Calculated properties

When a (010)-oriented surface of AlIn2P3 in Cc, no. 9 (thickness t = 3.5 Å) is calculated with r2SCAN, the surface energy σ is 0.57 J/m².
When the (010) surface of Y3Ru in Pnma (9.1 Å film) is calculated with r2SCAN (remark: doubtful: it includes the strain energy of another functional's geometry), the surface energy σ is 1.04 J/m².